DFT results

When KH4C2PO6 (space group P21) is calculated with r²SCAN (remark: signs depend on the cell's orientation), the piezoelectric matrix element e14 (stress-charge form) is 0.03 C m⁻², the piezoelectric matrix element e16 (stress-charge form) is -0.01 C m⁻², the piezoelectric matrix element e21 (stress-charge form) is 0.07 C m⁻², the piezoelectric matrix element e22 (stress-charge form) is 0.60 C m⁻², the piezoelectric matrix element e23 (stress-charge form) is 0.08 C m⁻² and the piezoelectric matrix element e25 (stress-charge form) is -0.01 C m⁻².

When Sc(H2PO4)3 (scandium dihydrogen phosphate) (space group R3c, #161) is calculated with r²SCAN (remark: signs depend on the cell's orientation), the piezoelectric matrix element e15 (stress-charge form) is 0.14 C m⁻², the piezoelectric matrix element e22 (stress-charge form) is -0.06 C m⁻², the piezoelectric matrix element e31 (stress-charge form) is 0.01 C m⁻² and the piezoelectric matrix element e33 (stress-charge form) is 0.49 C m⁻².

When Ag2CdSiTe3S (space group Cm) is calculated with r2SCAN+rVV10 and r2SCAN (remark: signs depend on the cell's orientation), the piezoelectric matrix element e31 (stress-charge form) is -0.11 C m⁻², the piezoelectric matrix element e32 (stress-charge form) is 0.18 C m⁻², the piezoelectric matrix element e33 (stress-charge form) is 0.01 C m⁻² and the piezoelectric matrix element e35 (stress-charge form) is 0.02 C m⁻².

We ran r²SCAN on Mg(IO3)2 (magnesium iodate) (space group P21, #4) (remark: signs depend on the cell's orientation) and found that its piezoelectric matrix element e14 (stress-charge form) is 0.09 C m⁻², its piezoelectric matrix element e16 (stress-charge form) is 0.69 C m⁻², its piezoelectric matrix element e21 (stress-charge form) is 0.70 C m⁻², its piezoelectric matrix element e22 (stress-charge form) is 1.00 C m⁻², its piezoelectric matrix element e23 (stress-charge form) is 0.82 C m⁻² and its piezoelectric matrix element e25 (stress-charge form) is 0.07 C m⁻².

When CuFe2InSe4 (space group I-42m, #121) is calculated with r2SCAN+U and PBEsol+U (remark: signs depend on the cell's orientation), the piezoelectric matrix element e14 (stress-charge form) is 0.05 C m⁻² and the piezoelectric matrix element e36 (stress-charge form) is 0.05 C m⁻².

We ran r²SCAN on ordered CuGa0.75Al0.25Se2 (space group P1, #1) (remark: signs depend on the cell's orientation) and found that its piezoelectric matrix element e21 (stress-charge form) is -0.01 C m⁻², its piezoelectric matrix element e22 (stress-charge form) is 0.01 C m⁻², its piezoelectric matrix element e23 (stress-charge form) is 0.00 C m⁻², its piezoelectric matrix element e24 (stress-charge form) is 0.01 C m⁻², its piezoelectric matrix element e25 (stress-charge form) is 0.02 C m⁻² and its piezoelectric matrix element e26 (stress-charge form) is 0.01 C m⁻².

We ran r2SCAN+rVV10 and r2SCAN on Ga2S3 (gallium(III) sulfide) (space group Cm, #8) (remark: signs depend on the cell's orientation) and found that its piezoelectric matrix element e31 (stress-charge form) is -0.03 C m⁻², its piezoelectric matrix element e32 (stress-charge form) is -0.02 C m⁻², its piezoelectric matrix element e33 (stress-charge form) is -0.20 C m⁻² and its piezoelectric matrix element e35 (stress-charge form) is -0.23 C m⁻².

We ran r²SCAN on AuAl5S8 (space group F-43m, #216) (remark: signs depend on the cell's orientation) and found that its piezoelectric matrix element e14 (stress-charge form) is -0.13 C m⁻².

We ran r²SCAN on ReTeS (space group F-43m, #216) (remark: signs depend on the cell's orientation) and found that its piezoelectric matrix element e14 (stress-charge form) is -0.07 C m⁻².

We ran r2SCAN+U and HSE06 on MgV2O2F6 (space group P1, #1) (remark: signs depend on the cell's orientation) and found that its piezoelectric matrix element e11 (stress-charge form) is -0.26 C m⁻², its piezoelectric matrix element e12 (stress-charge form) is -0.18 C m⁻², its piezoelectric matrix element e13 (stress-charge form) is -0.09 C m⁻², its piezoelectric matrix element e14 (stress-charge form) is -0.16 C m⁻², its piezoelectric matrix element e15 (stress-charge form) is 0.09 C m⁻² and its piezoelectric matrix element e16 (stress-charge form) is -0.05 C m⁻².

We ran r²SCAN on SrZnO2 (strontium zinc oxide) (space group P3121, #152) (remark: signs depend on the cell's orientation) and found that its piezoelectric matrix element e11 (stress-charge form) is 1.14 C m⁻² and its piezoelectric matrix element e14 (stress-charge form) is 0.19 C m⁻².

We ran r2SCAN+rVV10 and r2SCAN on K2S5 (potassium pentasulfide) (space group P212121, #19) (remark: signs depend on the cell's orientation) and found that its piezoelectric matrix element e14 (stress-charge form) is 0.06 C m⁻², its piezoelectric matrix element e25 (stress-charge form) is -0.07 C m⁻² and its piezoelectric matrix element e36 (stress-charge form) is -0.01 C m⁻².

When YBO2Se (space group Cmc21, #36) is calculated with r²SCAN (remark: signs depend on the cell's orientation), the piezoelectric matrix element e15 (stress-charge form) is 0.00 C m⁻², the piezoelectric matrix element e24 (stress-charge form) is 0.02 C m⁻², the piezoelectric matrix element e31 (stress-charge form) is 0.04 C m⁻², the piezoelectric matrix element e32 (stress-charge form) is -0.04 C m⁻² and the piezoelectric matrix element e33 (stress-charge form) is -0.15 C m⁻².

When BaTa2F12 (space group P1, #1) is calculated with r²SCAN (remark: signs depend on the cell's orientation), the piezoelectric matrix element e31 (stress-charge form) is 0.00 C m⁻², the piezoelectric matrix element e32 (stress-charge form) is 0.05 C m⁻², the piezoelectric matrix element e33 (stress-charge form) is -0.34 C m⁻², the piezoelectric matrix element e34 (stress-charge form) is -0.19 C m⁻², the piezoelectric matrix element e35 (stress-charge form) is -0.08 C m⁻² and the piezoelectric matrix element e36 (stress-charge form) is -0.04 C m⁻².

We ran r2SCAN and HSE06 on MnAl2SeS3 (space group P1, #1) (remark: signs depend on the cell's orientation) and found that its piezoelectric matrix element e31 (stress-charge form) is -0.02 C m⁻², its piezoelectric matrix element e32 (stress-charge form) is 0.07 C m⁻², its piezoelectric matrix element e33 (stress-charge form) is -0.02 C m⁻², its piezoelectric matrix element e34 (stress-charge form) is 0.00 C m⁻², its piezoelectric matrix element e35 (stress-charge form) is -0.02 C m⁻² and its piezoelectric matrix element e36 (stress-charge form) is 0.20 C m⁻².

When SrSiAs2 (space group I-42d, #122) is calculated with r2SCAN+rVV10 and r2SCAN (remark: signs depend on the cell's orientation), the piezoelectric matrix element e14 (stress-charge form) is 0.33 C m⁻² and the piezoelectric matrix element e36 (stress-charge form) is 1.71 C m⁻².